Formula  Space group  System  Theory  Remark  Result
Pd(111) surface carrying 3.8 adsorbed bromine atoms per nm², with no termination before adsorption  -  removal of one surface atom as PdBr2(g), 0.79 nm² cell  rev-vdW-DF2//r2SCAN+rVV10  not checked against measurements; an upper bound; its electronic state is in doubt; r2SCAN+rVV10's magnetism here may be an artefact  ΔE_removal at the most favorable site found, with any ligands drawn from the surface 5.67 eV
the gas-phase protolysis VCl4 + N2H4 → V(NH2NH)Cl3 + HCl  -  -  transition-state theory with Eckart tunneling on ωB97M-V//ωB97X-D3(BJ)  this method missed its lab check on rates; overstated, as the saddle lies below the reactants  log₁₀ of the second-order rate constant (cm³ molecule⁻¹ s⁻¹) in the infinite-pressure limit at 100 °C -11.6; log₁₀ of the second-order rate constant (cm³ molecule⁻¹ s⁻¹) in the infinite-pressure limit at 200 °C -12.2; log₁₀ of the second-order rate constant (cm³ molecule⁻¹ s⁻¹) in the infinite-pressure limit at 300 °C -12.5; log₁₀ of the second-order rate constant (cm³ molecule⁻¹ s⁻¹) in the infinite-pressure limit at 400 °C -12.8
reaction MoH2Cp2(g) + 5 O2(g) → Mo(s) + 10 CO(g) + 6 H2(g)  -  -  ωB97M-V with measured sublimation enthalpies  this method missed its lab check  reaction enthalpy ΔH at T = 298 K -13.93 eV
wurtzite AlN  P63mc  Sb on N's site, charge -1, spin 1/2, about Cs symmetry, nucleus: Sb with 4 Al at 2.36 to 2.41 Å, part of the defect, 2.41 Å from the atom with the most spin  DD-PBE0 on HSE06 geometries  the isotropic part lacks core polarization  isotropic part of the ¹²¹Sb hyperfine tensor -14.8 MHz; axial hyperfine parameter b of ¹²¹Sb (A∥ = A_iso + 2b) 0.55 MHz
cubic AlAs  F-43m  primary knock-on aluminum atom, bonded to 4 As, 144-atom cell at 0 K, kicked about 3° off [111], 3° from pointing at a bonded neighbour, on a line that passes 0.1 Å from the As atom 2.5 Å ahead  r2SCAN molecular dynamics  not checked against measurements  threshold displacement energy for any permanent damage 23.7 eV; E_d (Frenkel defect, not necessarily of the primary knock-on atom) 23.7 eV
amorphous mixed oxide of indium, gallium and zinc in the atomic proportions 1:2:1  -  O atom (bonded to 3 Ga; 2.81 Å from the defect) at an O vacancy holding one H (charge +1; as H on metal; the missing O was bonded to 1 In and 2 Ga; nearest metals Ga at 1.8 Å, Ga at 2.2 Å, In at 3.3 Å, In at 3.4 Å and Ga at 3.5 Å)  r²SCAN  not checked against measurements; a learned potential made the glass; without the cell's charged background, about 0.2 eV higher per unit of positive charge; with the core hole its sign may differ  O 1s XPS binding energy shift (initial-state approximation) referenced to the mean of all O sites in the defect-free film 0.29 eV; ΔE_B(O 1s, initial state) with respect to the same site in the defect-free cell 0.34 eV
reaction AlH(CH3)2* → Al(CH3)2* + H* on Al-terminated θ-CuAl2(001) precovered with 2.2 dmap per nm²  -  1.83 nm² cell, dmap: 1-dimethylamino-2-propoxide  harmonic transition-state theory on RPBE//rev-vdW-DF2  the surface itself rearranges  log10 of the reverse rate coefficient in s⁻¹ per surface site at 300 °C, for unit coverages of the reacting species 13.1; log10 of the reactive sticking probability at 300 °C, assuming no blocking by the layer -7.2
V_O with added S near the a-HfO2/a-In2O3 interface  -  0.0 Å into the amorphous HfO2 from interface 1  HSE06  one site in one model; a metastable level; the glass itself may hold the carrier; includes a wider rearrangement of the stack; its depth differs with its charge; this method missed its lab check  trap energy E_T − E_V for the +3/+2 transition, with respect to the a-In2O3 valence band 0.93 eV
alpha-Al2O3  R-3c  La at the Al position paired with a Cu interstitial defect (La_Al–Cu_i), charge 0, spin 1/2, about C1 symmetry, nucleus: O with 3 Al at 1.78 to 1.92 Å and 1 Cu at 1.95 Å, 1.95 Å from the atom with the most spin  DD-PBE0 on HSE06 geometries  this charge is never the stable one  Fermi contact hyperfine coupling a_iso of ¹⁷O -177 MHz; ¹⁷O anisotropic hfi parameter (A∥ − a)/2 -22.2 MHz; e²qQ/h for ¹⁷O 2.50 MHz; net unpaired spin inside the atomic Voronoi polyhedron 0.144 electrons
GaAs  -  Si at the Ga position paired with a Ga vacancy defect (Si_Ga–Vac_Ga), charge 0, spin 1, about C1 symmetry, nucleus: As with 4 Ga at 2.45 to 2.48 Å, 4.02 Å from the atom with the most spin  HSE06  the ground state is unsure  ⁷⁵As nuclear quadrupole coupling constant 15.3 MHz; quadrupolar asymmetry parameter η_Q 0.48; net unpaired spin inside the atomic Voronoi polyhedron 0.046 electrons; integrated s spin density inside the atomic PAW sphere 0.002 electrons; atomic p spin population ρ_p (PAW sphere) 0.026 electrons
low-density non-crystalline InGaZnO4 (mass density 4.75 g/cm³)  -  H atom (neighbours Ga at 1.61 Å (which has 3 O), Ga at 1.91 Å (4 O); nearest O at 2.31 and 2.47 Å) at an O vacancy with one H 4.1 Å away (charge 0; as H on metal; the missing O was bonded to 1 In and 2 Ga; the metals nearest to the vacant site are In at 1.7 Å, Ga at 2.3 Å, Zn at 2.3 Å, Zn at 3.8 Å and Ga at 3.8 Å)  LAK on r2SCAN geometries  a learned potential made the glass; this form is never the stable one in HSE06  local s spin magnetization inside the PAW sphere 0.003 electrons
isolated Fe(ads) at step B (triangular microfacet) of Rh(111)  -  -  PBEsol  the same calculation in r2SCAN+rVV10 missed its lab check on barriers  upper-terrace diffusion barrier (hopping) 0.212 eV; diffusion barrier for hopping along the lower step edge 0.463 eV; barrier for adatom descent by rolling over the step edge, from the upper-edge site 0.696 eV; ES barrier for descent by hopping, E_saddle(step) − E_saddle(terrace) 0.563 eV; step-descent barrier by exchange, from the upper step edge 0.400 eV; step-edge (Ehrlich–Schwoebel) barrier for interlayer exchange, descent saddle minus terrace saddle 0.267 eV
the reaction HCOOH* → CHOH* + O* on Ru(0001) precovered with 1.3 hfac per nm²  -  1.59 nm² cell, hfac: hexafluoroacetylacetonate  harmonic transition-state theory on optB88-vdW//rev-vdW-DF2  the same calculation in rev-vdW-DF2 missed its lab check on clean surfaces' barriers; any barrier to entering the layer is left out  log10 of the reactive sticking probability at 300 °C, assuming no blocking by the layer -2.7
α-quartz SiO2  P3221  B at the Si position paired with S at the O position (B_Si–S_O), charge +2, spin 1/2, about C1 symmetry, nucleus: O with 2 Si at 1.62 Å, 2.83 Å from the atom with the most spin  r2SCAN on HSE06 geometries  -  e²qQ/h for ¹⁷O -4.91 MHz; net unpaired spin inside the atomic Voronoi polyhedron 0.036 electrons
aqueous cleavage of the Si-N bond of the silicon-rich nitride cluster model Si(SiH3)2(NH2)-NHSiH3 by HF2⁻  -  3 further explicit waters, etchant at 1 mol/L, associative path  LC-ωPBE-D3(BJ)/SMD//B3LYP-D4  this method missed its lab check; the change with temperature is unreliable; probably overstates the barrier, as another protonated group would leave first; ωB97M-V's Si-N barriers are far below those from measured etch rates  decadic logarithm of the Eyring–Polanyi rate per bond in s⁻¹ at 80 °C with etchant at 1 mol dm⁻³ 3.9
the gas-phase dissociation WCl5(OtBu) → WCl5 + OtBu  -  -  ωB97M-V//ωB97X-D3(BJ)  not checked against measurements  bond strength (BDE, 0 K) 2.81 eV
tetragonal NbAl3  I4/mmm  In dissolved, rich limits set by the pure elements or spontaneous vacancies, ignoring other compounds  PBEsol on r2SCAN geometries  the same calculation in r2SCAN missed its lab check  equilibrium E_a for Al-vacancy-assisted diffusion from the ground-state site, Nb-rich 2.44 eV; Q (V_Al mechanism, equilibrium, Al-rich, from the most stable site) 3.01 eV
HCOOH* dissociation into HCOO* + H* on the Ir(211) surface at an acac coverage of 1.6 nm⁻²  -  1.82 nm² cell, acac: acetylacetonate  rev-vdW-DF2  the layer has a lower arrangement that the search missed; counts from the reactant's rearranged layer; the top may be too high, as its layer is in a higher form than the reactant's; the search may have missed a lower arrangement of the layer  oxygen-hydrogen distance in the activated complex (bond being broken) 1.34 angstrom; imaginary frequency of the transition state (magnitude, rigid slab) 630 cm-1; total net Bader charge of the adsorbed species in the TS geometry -0.24 e; zero-point vibrational energy correction to the forward reaction barrier -0.18 eV
β-Si3N4  -  Tc at the Si position (Tc_Si), charge +1, spin 1, about Cs symmetry, nucleus: Si with 4 N at 1.71 to 1.75 Å, 2.95 Å from the atom with the most spin  HSE06  -  net unpaired spin inside the atomic Voronoi polyhedron 0.010 electrons; integrated s spin density inside the atomic PAW sphere 0.004 electrons; atomic p spin population ρ_p (PAW sphere) 0.006 electrons; N_d↑ − N_d↓ in the atom's PAW sphere 0.002 electrons
the gas-phase silylation Rh(EtCp)(cod) + SiH4 → Rh(SiH3)(cod) + EtCpH  -  EtCpH: 1-ethylcyclopentadiene, cod: 1,5-cyclooctadiene  PW6B95-D3(BJ)//ωB97X-D3(BJ)  not checked against measurements; part of the path wasn't followed, so the barrier may be higher; a lower saddle may exist  enthalpy of the singlet transition state for step 1 of 2 relative to the separated reactants at 298 K 120.1 kJ/mol
amorphous oxide of Ga and Zn in the atomic ratio 2:1  -  O atom (neighbours Ga at 1.89 Å (which has 4 O), Ga at 1.91 Å (4 O), Ga at 1.92 Å (4 O), Zn at 2.41 Å (4 O)), defect-free, quenched sample 7, 1 eV broadening, energy scale calibrated to ZnO's measured peak  LAK with a full core hole on r2SCAN geometries  such values missed their lab check; a learned potential made the glass  O K-edge absorption onset at a cross section of 0.25 Mb 533.43 eV; O K-edge XAS intensity-weighted average energy (IWAE, 528–548 eV) 538.50 eV; E_peak of the O K-edge absorption (single peak) 535.6 eV
interstitial H in amorphous In-Zn oxide (In:Zn = 2:1)  -  mean over samples, Fermi level at the conduction band minimum, against ½H2  r²SCAN  a learned potential made the glass; the activation energy is too high, to judge by measurements  combined formation (lowest) and long-range migration energy, E_f + E_b, in the +1 charge state -0.39 eV
freestanding HfO2 membrane with (111) faces and 6 cation layers, derived from the polar oIII polymorph (Pca2_1)  -  polar axis c, 1×2 cell, with 2 × (OH⁻ added on the positive face and H⁺ added on the negative face), doped with 2 Al for Hf and 1 O vacancy per 90 Å² cell, dopants in the outermost cation layer at the polarization's positive face  r2SCAN+rVV10  not checked against measurements; includes a lasting rearrangement of the host  mean bond-vector displacement upon doping in cation plane 1, counted from the positive polarization face 0.56 angstrom; mean bond-vector displacement upon doping in cation plane 2, counted from the positive polarization face 0.18 angstrom; mean bond-vector displacement upon doping in cation plane 3, counted from the positive polarization face 0.05 angstrom; mean bond-vector displacement upon doping in cation plane 4, counted from the positive polarization face 0.01 angstrom; mean bond-vector displacement upon doping in cation plane 5, counted from the positive polarization face 0.00 angstrom; mean bond-vector displacement upon doping in cation plane 6, counted from the positive polarization face 0.00 angstrom
the reaction Zn(C2H5)(dmap)* → Zn(C2H5)* + dmap* on Ni(111)  -  dmap: 1-dimethylamino-2-propoxide  rev-vdW-DF2  this method missed its lab check  reaction barrier measured from the adsorbed reactant 0.23 eV; transition-state energy referenced to the vapour-phase reactant -2.08 eV
CH3/CoSi(100) adsorption system (Co/Si-terminated, 3.4 CO/nm² preadsorbed)  -  1.17 nm² cell  rev-vdW-DF2  -  shortest C–Si bond length between adsorbate and surface 1.92 angstrom; shortest H–Co bond length between adsorbate and surface 1.84 angstrom; max. C-H bond length (adsorbate) 1.15 angstrom
stepped Pt(100) surface with a single W adatom at a close-packed step  -  -  transition-state theory on RPBE with r2SCAN+rVV10's prefactor  the same calculation in r2SCAN+rVV10 missed its lab check on barriers; the adatom is metastable, as it's lower once it enters or rearranges the surface  rate constant k(25 °C) per path for descent of the step by hopping 1.6e-23 s⁻¹; rate constant k(100 °C) per path for descent of the step by hopping 2.1e-16 s⁻¹; rate constant k(250 °C) per path for descent of the step by hopping 2.5e-08 s⁻¹; rate constant k(400 °C) per path for descent of the step by hopping 0.00078 s⁻¹
the product complex of the gas-phase ligand exchange MnCp2 + AlCl3 → MnCpCl + AlCpCl2  -  sextet  PW6B95-D3(BJ)//ωB97X-D3(BJ) (ωB97X-V for some structures)  not checked against measurements; a ground state's spin is unsure  enthalpy relative to the separated reactants at 298 K -138.2 kJ/mol
m-HfO2  -  Sr at the Hf position paired with an O vacancy defect (Sr_Hf–Vac_O), charge +1, spin 1/2, on the O site with 3 Hf at a mean 2.08 Å, about C1 symmetry  HSE06  this charge is never the stable one  total spin population on the Hf atoms -0.04 electrons; total spin population on the O atoms 1.02 electrons; total spin population on the Sr atoms 0.01 electrons
4H-SiC  P63mc  vanadium at the Si position paired with a Si vacancy defect, on the hexagonal site of Si and the quasi-cubic site of Si, net spin 0 μB at charge +1 and 1 μB at charge 0, in a metastable form at charge +1  DD-r2SCAN  the same atoms are lower as another defect; the spin is unsure; may be a broken-symmetry spin state  ΔQ (+1/0) 0.74 amu^½ Å; largest shift in atomic position between the relaxed +1 and 0 charge states 0.06 angstrom
tetragonal Ru2Al3  I4/mmm  freestanding nanowire (growth direction [110], diameter 1.21 nm), 37 atoms per repeat, as Al22Ru15  RPBE on rescaled r2SCAN geometries  not checked against measurements  energy ΔE above the bulk crystal at T = 0 K with Ru metal as the reservoir for atoms in excess of stoichiometry 0.576 eV/atom; surface energy per nominal area at 0 K (excess atoms referenced to Ru metal) 2.01 J m-2
hydroxylated hexagonal La2O3(0001), with 10.0 OH per nm²  -  surface O atom (bonded to 5 La; 3.3 Å below the adsorbate-free surface's top heavy atom) beside the adsorbed product of the step O-H* + AlMe3 → O-AlMe2* + CH4, coverage 0.83 per nm²  r2SCAN ΔSCF on r2SCAN+rVV10 geometries  its lab check passed, but had no case like this; one of several forms of this termination; the surface is metastable, as it has a lower form; the product may have lower forms; a little less sure, as it converged slowly  E_B(O 1s) (adsorbate-free surface E_vac = 0, calibrated to one experimental line) 531.63 eV
hexagonal TaN  P-6m2  diffusion of interstitial Be  r²SCAN  -  Bader charge of Be in the lowest-energy configuration 1.06 e; local magnetic moment on Be in the most stable configuration 0 μ_B; relaxation volume Ω_rel of the lowest-energy state 6.0 Å³; shortest Be-N distance in the lowest-energy state 1.68 angstrom